{"compound": "stibiocolumbite (NbSbO4)", "method": "HSE", "ΔH_f [eV/atom]": -2.2}
{"compound": "W2O5", "space_group": "Pba2, #32", "system": "temperature: 300", "method": "r²SCAN+U", "remark": "without scattering by spins", "largest principal value of the r2SCAN+U BTE lattice thermal conductivity tensor at 300 K [W/mK]": 14.98, "r2SCAN+U BTE mean phonon thermal conductivity at 300 K neglecting phonon-isotope scattering [W/mK]": 13.13, "BTE-calculated LTC along the a axis at 300 K using r2SCAN+U [W/mK]": 12.31, "lattice contribution to the thermal conductivity along b at 300 K (Peierls–Boltzmann equation, r2SCAN with a Hubbard U correction) [W/mK]": 11.92, "κ_ph ∥ c (300 K, BTE, r2SCAN with Hubbard U) [W/mK]": 14.98}
{"compound": "HfRhBi", "space_group": "F-43m", "method": "r²SCAN+rVV10", "density ρ [g/cm3]": 12.70, "decomposition energy ΔE_d (compound minus competing phases) [meV/atom]": -102, "cohesive energy (E_coh) [eV/atom]": 5.76}
{"compound": "Mn2ZnAl6Sb6Te3", "space_group": "P31m", "method": "r²SCAN+rVV10", "max. atomic moment [μB]": 4.31, "μ_0M_s [T]": 0.00, "energy of the lowest non-ferromagnetic order relative to the ferromagnetic state [meV per magnetic atom]": -50.4}
{"compound": "Ti5Zr3Bi8O28", "space_group": "P1, #1", "method": "HSE", "calculated band gap E_g [eV]": 4.1}
{"compound": "GaDy(0 1 0)", "space_group": "Cmcm, #63", "method": "r²SCAN", "surface energy [J/m^2]": 0.9}
{"compound": "CsRu(CN)3", "space_group": "Fm-3m", "system": "(110) surface", "method": "r²SCAN+rVV10", "surface energy [J/m^2]": 1.1}
{"compound": "defect chalcopyrite Ga2MnS4(1 1 0)", "method": "r²SCAN", "remark": "may be polar", "surface energy [J/m^2]": 0.7}
{"compound": "Ru2TiO6", "space_group": "P21212, #18", "system": "double counting: following, bands: r2scan, kelvin: 600", "method": "r²SCAN+DMFT at 600 K", "remark": "with mostly assumed scattering", "κ_el (DMFT, PM phase, T = 600 K) [W/mK]": 5.3}
{"compound": "Zr10Co9CuSn2Bi8", "space_group": "P-4", "system": "temperature: 900, bands: hse06, carriers: electrons, doping: 19", "method": "strained cells' levels (r²SCAN, without spin-orbit coupling)", "CBM deformation potential E_def [eV]": 0.6}
{"compound": "Nb3TaC4", "space_group": "Pm-3m, #221", "method": "linear response in r²SCAN", "electron-phonon coupling strength": 0.99}
{"compound": "LiGaAl2SnAs4", "space_group": "R3m", "method": "r²SCAN", "cell volume per atom [Å3/atom]": 24}
{"compound": "PtLiH", "space_group": "P-6m2, #187", "method": "r²SCAN+rVV10", "density ρ [g/cm3]": 10.23, "decomposition energy ΔE_d (compound minus competing phases) [meV/atom]": 210, "cohesive energy (E_coh) [eV/atom]": 3.65, "DOS at the Fermi level [per eV per atom]": 0.16}
{"compound": "PdTl2As4Se8", "space_group": "P-1, #2", "method": "r²SCAN+rVV10", "B_0 [GPa]": 21}
{"compound": "Be2Ge3O8(1 0 0)", "space_group": "C2/m, #12", "method": "r²SCAN", "surface energy [J/m^2]": 0.6}
{"compound": "Tc4YSi2", "space_group": "Cmmm, #65", "method": "a calculation of the electrons' pair interaction (RPA screening on LDA's bands)", "screened Coulomb parameter N(E_F)⟨W⟩_FS": 0.35}
{"compound": "Tl2CuAuGe2Te6", "space_group": "C2/c", "system": "(010) surface", "method": "r²SCAN", "remark": "perhaps lowered by a distortion", "surface energy [J/m^2]": 0.2}
{"compound": "V2NbBi2Cs3O12", "space_group": "C2/c, #15", "method": "r²SCAN", "shear modulus μ [GPa]": 22, "elastic modulus (E) [GPa]": 54}
{"compound": "Sn2Ir4CaSb10", "space_group": "P1, #1", "method": "HSE", "calculated band gap E_g [eV]": 0.3}
{"compound": "CuAgB2Se4", "space_group": "I-4, #82", "system": "temperature: 900, bands: hse06, carriers: electrons, doping: 19", "method": "strained cells' levels (r²SCAN, without spin-orbit coupling)", "CBM deformation potential E_def [eV]": 3.6}
{"compound": "DyCuIn", "space_group": "P-62m", "method": "r²SCAN", "density ρ [g/cm3]": 9.12, "decomposition energy ΔE_d (compound minus competing phases) [meV/atom]": -35, "DOS at the Fermi level [per eV per atom]": 0.36}
{"compound": "Sb2O2ClF", "space_group": "Pc", "system": "(010) surface", "method": "r²SCAN+rVV10", "surface energy [J/m^2]": 0.3}
{"compound": "Pt5Si3", "space_group": "Amm2, #38", "method": "GGA-PBEsol", "shear modulus μ [GPa]": 53, "elastic modulus (E) [GPa]": 147}
{"compound": "ThSr5K3F17", "space_group": "Pm, #6", "method": "r²SCAN", "calculated band gap E_g [eV]": 5.8}
{"compound": "SnAl3Cu9", "space_group": "P-43m, #215", "method": "r²SCAN", "calculated band gap E_g [eV]": 0.0}
{"compound": "Cs2Pd3PtSe6", "space_group": "R-3m", "system": "temperature: 300, carriers: electrons, doping: 19", "method": "r²SCAN's bands with HSE06's correction to the gap (with spin-orbit coupling)", "bandgap calculated with spin–orbit coupling (SOC) [eV]": 1.85}
{"compound": "Ni5Sr6O15", "space_group": "R32, #155", "method": "r²SCAN+U", "shear modulus μ [GPa]": 56, "elastic modulus (E) [GPa]": 146}
{"compound": "ZrHfCaN3", "space_group": "P3m1, #156", "method": "r²SCAN, from the optical spectrum", "plasma frequency of the conduction electrons [eV]": 3.80}
{"compound": "Ba3N(21-30)", "space_group": "P63/mcm, #193", "method": "r²SCAN+rVV10", "surface energy [J/m^2]": 0.3}
{"compound": "NF3", "space_group": "R3c, #161", "method": "rev-vdW-DF2", "ΔH_f [eV/atom]": -0.5}
{"compound": "Na2KPO4", "space_group": "Pna21, #33", "method": "r²SCAN", "remark": "without LO-TO splitting", "ω_max(Γ) [cm⁻¹]": 1092}
{"compound": "Sc2GeSi", "space_group": "Amm2, #38", "system": "spin-orbit: if heavy", "method": "r²SCAN", "electrical resistivity of a square nanowire 8 nm wide at 300 K (r2SCAN, with any SOC correction) [micro-ohm cm]": 14.6}